## rock-salt BaO
G0W0 from r2SCAN results
calculated smallest direct gap from G₀W₀, neglecting the electron–hole interaction: 3.79 eV

## bixbyite In2O3 (Ia-3)
G0W0 from r2SCAN results
calculated smallest direct gap from G₀W₀, neglecting the electron–hole interaction: 2.92 eV

## Sc₄Ba₃O₉ (R-3m, no. 166)
G0W0 from r2SCAN results
calculated smallest direct gap from G₀W₀, neglecting the electron–hole interaction: 5.79 eV

## rock-salt SrPo
G0W0 from r2SCAN results
calculated smallest direct gap from G₀W₀, neglecting the electron–hole interaction: 3.08 eV

## Ga₃InO₆ (P-1, no. 2)
G0W0 from r2SCAN results
calculated smallest direct gap from G₀W₀, neglecting the electron–hole interaction: 4.48 eV

## GaScZnO₄ (R3m, no. 160)
G0W0 from r2SCAN results
calculated smallest direct gap from G₀W₀, neglecting the electron–hole interaction: 4.80 eV

## V₂O₁₁Se₂ (C2/c, no. 15)
G0W0 from r2SCAN results
calculated smallest direct gap from G₀W₀, neglecting the electron–hole interaction: 4.21 eV

## PtGeSe (Pca2₁, no. 29)
G0W0 from r2SCAN results
calculated smallest direct gap from G₀W₀, neglecting the electron–hole interaction: 1.53 eV

## Ti₆Na₂O₁₃ (C2/m, no. 12)
G0W0 from r2SCAN results
calculated smallest direct gap from G₀W₀, neglecting the electron–hole interaction: 4.96 eV

## BeCsF₃ (Pnma, no. 62)
G0W0 from r2SCAN results
calculated smallest direct gap from G₀W₀, neglecting the electron–hole interaction: 11.75 eV

## Ge₃TeSe₂ (P3m1, no. 156)
G0W0 from r2SCAN results
calculated smallest direct gap from G₀W₀, neglecting the electron–hole interaction: 0.81 eV

## SrTl₂O₄ (Pnma, no. 62)
G0W0 from r2SCAN results
calculated smallest direct gap from G₀W₀, neglecting the electron–hole interaction: 1.22 eV